Computed values

La<sub>2</sub>RhGa (space group P4/mmm) was studied in HSE06, where its density of states within about 0.2 eV of the Fermi level equals 0.610 states/eV per atom and its mean Fermi velocity equals 5.029 10⁵ m/s.
YAuGa (space group P63/mmc) was studied in PBEsol (remark: without LO-TO splitting), where its highest zone-center phonon frequency equals 205 cm-1.
Within PBEsol, Al<sub>7</sub>P<sub>2</sub>As<sub>3</sub>Sb<sub>2</sub> (space group R3m) (+3% equibiaxial strain in (10-10), other strain components zero) is found to have a lowest optical phonon at the zone centre (negative if imaginary) of 35.75 cm⁻¹.
Co<sub>3</sub>Si (space group Pm-3m) (+1.5% equibiaxial strain in (111), other strain components zero) was studied in PBEsol, where its density of states within about 0.2 eV of the Fermi level equals 1.436 states/eV per atom, its mean Fermi velocity equals 1.839 10⁵ m/s, its spin polarisation near the Fermi level equals -37.23 %, its largest spin moment on one atom equals 0.440 μB, its energy relative to the unstrained cell equals 8.881 meV/atom and its mean in-plane stress, positive in tension equals 8.780 GPa.
NiAu2Zn (space group P4mm) was studied in r2SCAN+rVV10, where its density of states within about 0.2 eV of the Fermi level equals 0.406 states/eV per atom and its mean Fermi velocity equals 7.203 10⁵ m/s.
Within optB88-vdW, 1T-silicon ditelluride (-1% axial strain in the [11-20] direction) (remark: without LO-TO splitting) is found to have a highest zone-center phonon frequency of 289 cm-1.
ordered Ga<sub>0.2</sub>Al<sub>0.8</sub>N (space group Immm) (at a pressure of 3 GPa) was studied in HSE06, where its calculated band gap equals 4.64 eV.
ZrV<sub>5</sub>Ga<sub>2</sub>N<sub>2</sub> (space group Amm2) was studied in WC, where its density of states within about 0.2 eV of the Fermi level equals 0.800 states/eV per atom.
Within r2SCAN, ilmenite-type zinc metastannate (space group R-3) (-3% (0001) biaxial strain) is found to have an energy relative to the unstrained cell of 25.09 meV/atom and a mean in-plane stress, positive in tension of -11.99 GPa.
Within AM05, Ta2GaC MAX phase (space group P63/mmc) (-1.2% biaxial strain in the (0001) plane) is found to have a volume of 13.8 Å³/atom.
Co<sub>3</sub>NiCu<sub>8</sub> (space group P-3m1) was studied in r2SCAN, where its density of states within about 0.4 eV of the Fermi level equals 0.547 states/eV per atom, its spin polarisation near the Fermi level equals -43.83 %, its highest zone-centre vibration of the computed cell equals 274.2 cm⁻¹, its largest spin moment on one atom equals 1.932 μB and its energy of mixing from NiCu2 and CoCu2 in the P-3m1 structure equals 3.955 meV/atom.
BaPtGa<sub>3</sub> (space group I4mm) was studied in r2SCAN+SOC, where its calculated band gap equals 0.00 eV.
Within HSE06, Ga<sub>3</sub>AlN<sub>2</sub>SbP (space group Cm) is found to have a calculated band gap of 0.00 eV.
inverse Heusler Fe<sub>2</sub>CoSi (space group F-43m) (+1.5% equibiaxial strain in (001), other strain components zero) was studied in PBEsol, where its lowest optical phonon at the zone centre (negative if imaginary) equals 249.6 cm⁻¹.
Within r2SCAN, Cs<sub>2</sub>KYCl<sub>6</sub> (space group Fm-3m) is found to have a calculated smallest direct gap of 5.763 eV.
Within HSE06, Ga4Sn (space group C2/m) is found to have a density of states within about 0.2 eV of the Fermi level of 0.305 states/eV per atom.
Within PBEsol+DMFT, BaLaCoS<sub>4</sub> (space group I4mm) is found to have a largest lasting moment of a d shell in the paramagnet of 0.395 μB, a largest instantaneous moment of a d shell of 1.417 μB and a mass enhancement of the quasiparticles of 1.309.
Within SOGGA, BaRuIn<sub>3</sub> (space group Pm-3m) is found to have a lowest optical phonon at the zone centre (negative if imaginary) of 59.77 cm⁻¹.
Sr<sub>2</sub>SeI<sub>2</sub> (space group P-3m1) was studied in LDA, where its mean electron effective mass equals 0.50 m_e.
MgY<sub>2</sub> (space group P4/mmm) was studied in LDA, where its volume equals 26.8 Å³/atom.
Within optPBE-vdW, FePt<sub>2</sub>Ni (space group P4/mmm) is found to have a formation energy of -0.20 eV/atom.
Within vdW-DF2, ordered Sr<sub>0.25</sub>Ca<sub>0.75</sub>S (space group P4/mmm) (+1.5% axial strain in the [110] direction) is found to have an energy relative to the unstrained cell of 1.804 meV/atom and a uniaxial stress, positive in tension of 1.424 GPa.
Within r2SCAN, iridium monosilicide (IrSi) (space group P4/nmm) is found to have a density of 13.16 g/cm³, a mean distance to the nearest neighbour of 2.411 Å, a lattice constant a of 3.245 Å, a lattice constant c of 5.280 Å and a mean distance from the Ir site to its 6 nearest neighbours of 2.509 Å. Experiment gives IrSi (Pnma) a density of 13.065 g/cm³ (X-ray).
Within PBEsol, LaPt<sub>2</sub>AgSi<sub>2</sub> (space group P-3m1) is found to have a bulk modulus of 137 GPa.
Hf<sub>5</sub>Zn (space group P4/mmm) was studied in HSE06, where its density of states within about 0.4 eV of the Fermi level equals 0.782 states/eV per atom.
Within rVV10, bismuthinite (bismuth(III) sulfide) (+1.5% equibiaxial strain in (100), other strain components zero) is found to have an energy relative to the unstrained cell of 3.566 meV/atom and a mean in-plane stress, positive in tension of 1.407 GPa.
TiNiP (space group P-6m2) was studied in PBEsol+DMFT, where its largest lasting moment of a d shell in the paramagnet equals 0.172 μB, its largest instantaneous moment of a d shell equals 1.618 μB and its mass enhancement of the quasiparticles equals 1.203.
CdTlAsSe (space group R3m) was studied in LDA, where its formation energy equals -0.18 eV/atom.
TaRuBi (space group F-43m) was studied in PBEsol, where its volume equals 20.2 Å³/atom.
Within PBEsol, CsLiSnBr<sub>4</sub>Cl<sub>2</sub> (space group C2) is found to have a mean electron effective mass of 0.85 m_e.
Within PBEsol, Ga<sub>4</sub>SnSb<sub>2</sub>Te (space group I-42m) (at a pressure of 4 GPa) is found to have a lowest optical phonon at the zone centre (negative if imaginary) of 36.39 cm⁻¹.
zinc-blende BeSe (space group F-43m) was studied in GFN1-xTB (tight binding), where its volume equals 17.0 Å³/atom.